Computed values

DFT-r2SCAN gives wolframite-type ScNbO₄(001) (10.1 Å film) a nearest-neighbor distance averaged over all atoms of 1.921 angstrom, a slab thickness between the outermost nuclei of 9.333 angstrom and a minimum interatomic distance of 1.814 angstrom.

DFT-PBE gives the (100) surface of PtPdGe2 (Pmn21) (3.7 Å film) a nearest-neighbor distance averaged over all atoms of 2.549 angstrom, a slab thickness between the outermost nuclei of 2.795 angstrom and a minimum interatomic distance of 2.549 angstrom.

DFT-PBEsol gives the (110) surface of SnSSe (I41md) (5.3 Å film) a nearest-neighbor distance averaged over all atoms of 2.514 angstrom, a slab thickness between the outermost nuclei of 3.154 angstrom and a minimum interatomic distance of 2.448 angstrom.

DFT-PBE predicts that ordered KBr₀.₅I₀.₅(110) (P4/mmm, no. 123) (8.9 Å film) has a nearest-neighbor distance averaged over all atoms of 3.503 angstrom, a slab thickness between the outermost nuclei of 6.424 angstrom and a minimum interatomic distance of 3.409 angstrom.

DFT-PBEsol predicts that SrHfSbBi(112̄0) (R3m, no. 160) (8.5 Å film) has a nearest-neighbor distance averaged over all atoms of 2.926 angstrom, a slab thickness between the outermost nuclei of 7.012 angstrom and a minimum interatomic distance of 2.763 angstrom.

DFT-PBEsol gives a (010)-oriented surface of hafnium niobium titanium carbide (HfNb₂TiC₄) (C2/m, no. 12) (6.3 Å film) a nearest-neighbor distance averaged over all atoms of 2.087 angstrom, a slab thickness between the outermost nuclei of 4.696 angstrom and a minimum interatomic distance of 2.030 angstrom.

DFT-PBEsol gives a (112̄0)-oriented surface of tantalum tungsten carbide (TaWC) (P3m1, no. 156) (6.1 Å film) a nearest-neighbor distance averaged over all atoms of 2.085 angstrom, a slab thickness between the outermost nuclei of 4.661 angstrom and a minimum interatomic distance of 2.037 angstrom.

DFT-PBE predicts that a (110) film of RuNi (about 9 Å thick ({100} on the underlying cubic axes), with Fe for the outermost Ru) has a nearest-neighbor distance averaged over all atoms of 2.508 angstrom, a z_max − z_min of the atomic positions of 7.192 angstrom and a shortest interatomic distance between a substituted site and the remainder of the film of 2.527 angstrom.

DFT-PBEsol predicts that a (110) film of IrCoAl2 (about 8 Å thick, with Ge for the outermost Al) has a nearest-neighbor distance averaged over all atoms of 2.499 angstrom, a z_max − z_min of the atomic positions of 6.537 angstrom and a shortest interatomic distance between a substituted site and the remainder of the film of 2.525 angstrom.

DFT-PBE predicts that the (111) surface of Mn (Fm-3m) (14.2 Å film) (remark: doubtful) has a nearest-neighbor distance averaged over all atoms of 2.415 angstrom, a slab thickness between the outermost nuclei of 11.98 angstrom and a minimum interatomic distance of 2.378 angstrom.

DFT-PBEsol gives ordered Hf₀.₅Ti₀.₅N(112̄0) (P6̄m2, no. 187) (4.5 Å film) a nearest-neighbor distance averaged over all atoms of 2.003 angstrom, a slab thickness between the outermost nuclei of 2.941 angstrom and a minimum interatomic distance of 1.918 angstrom.

DFT-PBEsol gives a (112̄0)-oriented surface of silver bismuth sulfide (AgBiS₂) (R3̄m, no. 166) (8.0 Å film) a nearest-neighbor distance averaged over all atoms of 2.465 angstrom, a slab thickness between the outermost nuclei of 6.566 angstrom and a minimum interatomic distance of 2.324 angstrom.

DFT-PBEsol gives a film, in (101) orientation, of silver oxide (AgO) (about 8 Å thick, with N for the outermost O) a nearest-neighbor distance averaged over all atoms of 2.040 angstrom, a z_max − z_min of the atomic positions of 6.588 angstrom and a shortest interatomic distance between a substituted site and the remainder of the film of 1.980 angstrom.

DFT-PBE gives the (010) surface of Al2PSb (Cm) (10.4 Å film) a nearest-neighbor distance averaged over all atoms of 2.441 angstrom, a slab thickness between the outermost nuclei of 9.098 angstrom and a minimum interatomic distance of 2.326 angstrom.

DFT-PBEsol gives OsSbSe(010) (P2₁/c, no. 14) (6.3 Å film) a nearest-neighbor distance averaged over all atoms of 2.470 angstrom, a slab thickness between the outermost nuclei of 4.972 angstrom and a minimum interatomic distance of 2.369 angstrom.

DFT-PBE gives B1 SrO(001) (13.0 Å film) a nearest-neighbor distance averaged over all atoms of 2.542 angstrom, a slab thickness between the outermost nuclei of 10.35 angstrom and a minimum interatomic distance of 2.510 angstrom.